## hydrogen-terminated germanium (110) with one Ge-H bond per top-layer atom, etch step (*Ge)(*GeH)2Ge• + Cl2(g) → (*Ge)(*GeH)2GeCl + Cl(g) (the dangling bond taking Cl from Cl2), 1.36 nm² slab model
r²SCAN+rVV10 results
remark: without the halogen atom's spin-orbit coupling
zero-point correction to the adsorption energy before reaction: 0.01 eV

## monoclinic ZrO2 (P21/c), Cl on O's site next to Mg on Zr's site, charge -2, spin 1/2, on the O site with 3 Zr at a mean 2.09 Å, about C1 symmetry, nucleus: Zr with 7 O at 2.04 to 2.30 Å, 5.63 Å from the atom with the most spin
r²SCAN on HSE06 geometries results
remark: not checked against measurements
quadrupole coupling eQVzz/h of ⁹¹Zr: -24.5 MHz

## bare C54-TiSi2(001), Mo atom (in C6MoO5; bonded to 6 C) of reacted Mo(CO)6 (split into C6MoO5 (on Si and Ti) and O (on Si and Ti)), coverage 0.64 per nm²
r²SCAN ΔSCF on r²SCAN+rVV10 geometries results
remark: not checked against measurements; the thin slab distorts; the surface is metastable, as it has a lower form; other products may be lower; less sure for a transition metal in a compound
core-level Mo 3d5/2 binding-energy shift (relative to Mo bonded to 6 C in gaseous hexacarbonylmolybdenum, after adding the adsorbate-free surface's work function): -2.82 eV
initial-state part of the Mo 3d5/2 shift (relative to Mo bonded to 6 C in gaseous hexacarbonylmolybdenum, after adding the adsorbate-free surface's work function): -0.82 eV
final-state (screening) part of the Mo 3d5/2 shift (relative to Mo bonded to 6 C in gaseous hexacarbonylmolybdenum, after adding the adsorbate-free surface's work function): -2.00 eV

## fluorinated monoclinic HfO2(-111), with 18.3 F per nm², C atom (bonded to 3 H and C; one of 3 alike) of intact adsorbed dicobalt hexacarbonyl tert-butylacetylene, coverage 0.76 per nm²
HSE06 ΔSCF on r²SCAN+rVV10 geometries results
remark: its lab check passed, but had no case like this; the surface is metastable, as it has a lower form; a bond of the surface opens; less sure, as electrons probably drifted into a level that the hole pulls down
core-level C 1s binding energy (from the vacuum level of the adsorbate-free surface, calibrated to one measured line): 290.63 eV